With hybrid DFT (HSE06), we obtain for Cs3Cu2I in P4/mmm a formation enthalpy of -0.29 eV/atom.
With DFT (r2SCAN), we obtain for Pb2Mg5S4Se3 in R3m a formation enthalpy of -1.22 eV/atom.
With SevenNet-0 (machine-learned potential), we obtain for In5GaP3Sb3 in P3m1 a formation enthalpy of -0.14 eV/atom.
With DFT (PBEsol), we obtain for V4C2SnGe in P-6m2 a formation enthalpy of -0.51 eV/atom.
Calculations on Sc4AgNi2Mg in R-3m with DFT (PBEsol) yield a formation enthalpy of -0.25 eV/atom.
Calculations on La2Pd4Sn3Si in P-4m2 with DFT (PBEsol) yield a formation enthalpy of -0.84 eV/atom.
Calculations on CuAgSn6 in R-3 with DFT (r2SCAN) yield a formation enthalpy of 0.17 eV/atom.
With PET-MAD-S 1.6 (machine-learned potential), we obtain for Hf3CdC2 in P63/mmc a formation enthalpy of -0.84 eV/atom.
With hybrid DFT (HSE06), we obtain for Cu3SiTe4 in I-42m (remark: doubtful: it includes the strain energy of another functional's geometry) a formation enthalpy of -0.18 eV/atom.
Calculations on Zr2CoPtCu2Sn2 in P-4m2 with DFT (PBEsol) yield a formation enthalpy of -0.47 eV/atom.
Calculations on Pt3Ir2Al in Cmmm with SevenNet-0 (machine-learned potential) yield a formation enthalpy of -0.32 eV/atom.
Calculations on Co2Pt2Cu3 in C2/m with hybrid DFT (HSE06) yield a formation enthalpy of -0.21 eV/atom.
Calculations on SnCd2ZnSe4 in P1 with TM (remark: doubtful: it includes the strain energy of another functional's geometry) yield a formation enthalpy of -0.44 eV/atom.
With SevenNet-l3i5 (machine-learned potential), we obtain for PbZn5S4Te2 in R3 a formation enthalpy of -0.61 eV/atom.
Calculations on CSi5 in R32 with DFT (PBEsol) yield a formation enthalpy of 0.23 eV/atom.
With DFT (PBEsol), we obtain for GeTe2 in I4/mcm a formation enthalpy of 0.06 eV/atom.
With PBEsol+D3(BJ), we obtain for HgZnS2 in R3m a formation enthalpy of -0.54 eV/atom.
Calculations on Cd2Zn5S7 in R3m with DFT (r2SCAN) yield a formation enthalpy of -0.90 eV/atom.
With DFT (r2SCAN), we obtain for Ba2Ag4InPb3 in P-4m2 a formation enthalpy of -0.34 eV/atom.
Calculations on BaPb2Nb2O8 in R3m with DFT (PBEsol) yield a formation enthalpy of -2.32 eV/atom.
With r²SCAN+rVV10, we obtain for YNiAl4Ge2 in R-3m a formation enthalpy of -0.56 eV/atom.
With MACE-MPA-0 (machine-learned potential), we obtain for CsMnFeCl6 in P-31c (remark: not the ground state) a formation enthalpy of -1.30 eV/atom.
Calculations on Ba3SrW2O6F8 in P1 with DFT (PBEsol) yield a formation enthalpy of -3.22 eV/atom.
With BEEF-vdW, we obtain for LaTiNi2Ge2 in P-3m1 a formation enthalpy of -0.72 eV/atom.